Calculated properties

Q: What does PET-MAD-S 1.6 (machine-learned potential) give for RaPbTeO6 (space group P312, #149)?
A: The lowest Γ-point phonon frequency excluding acoustic modes (imaginary reported as negative) is 78.09 cm-1.

Task: estimate the LDA result for Hf6TiN7 (space group I4/mmm) (remark: doubtful: it includes the strain energy of another functional's geometry).
Answer: heat of formation -2.2 eV atom⁻¹